Simulation summary

DFT-PBEsol predicts that EuGe3 [P63/mmc, no. 194] has a current-weighted electron mean free path at 300 K of 4.3 nm and a magnitude of the current spin polarization of 0.0 %. DFT-PBEsol predicts that Mn2BaGe2 [I4/mmm, no. 139] has a current-weighted electron mean free path at 300 K of 5.5 nm and a magnitude of the current spin polarization of 0.0 %. DFT-PBEsol gives CoMnCaGe2 [I-4m2, no. 119] a current-weighted electron mean free path at 300 K of 8.6 nm and a net majority-spin polarisation of the electric current of 39 %. DFT-PBEsol gives Ni2Mg3Gd2 [Cmmm, no. 65] a current-weighted electron mean free path at 300 K of 7.5 nm and a magnitude of the current spin polarization of 0.0 %. DFT-PBEsol gives Al8Fe4Lu [I4/mmm, no. 139] a current-weighted electron mean free path at 300 K of 10 nm and a net majority-spin polarisation of the electric current of 40 %. DFT-PBEsol predicts that Al3Co2 [I4/mmm, no. 139] has a current-weighted electron mean free path at 300 K of 10 nm and a magnitude of the current spin polarization of 0.0 %. DFT-PBEsol gives Co3Pd [P63/mmc] a current-weighted electron mean free path at 300 K of 61 nm and a net majority-spin polarisation of the electric current of 90 %. DFT-PBEsol predicts that Ni2In-type GaPtMn has a current-weighted electron mean free path at 300 K of 10 nm and a net majority-spin polarisation of the electric current of 47 %. DFT-PBEsol predicts that SnMn3Ge2 [P6/mmm, no. 191] has a current-weighted electron mean free path at 300 K of 3.9 nm and a magnitude of the current spin polarization of 0.0 %. DFT-PBEsol predicts that Pt3Mn [I4/mmm, no. 139] has a current-weighted electron mean free path at 300 K of 8.1 nm and a magnitude of the current spin polarization of 0.0 %. DFT-PBEsol gives Ni7Ge [Fm-3m, no. 225] a current-weighted electron mean free path at 300 K of 23 nm and a net majority-spin polarisation of the electric current of 63 %. DFT-PBEsol predicts that Co2CaAs2 [I4/mmm, no. 139] has a current-weighted electron mean free path at 300 K of 6.5 nm and a net majority-spin polarisation of the electric current of -6 %.